First-principles data

We ran r2SCAN+SOC on Au2Ge2BiSb (space group Pm, no. 6) (uniaxial strain ε = -0.5% along [001]) and found that its volume is 23 A^3/atom.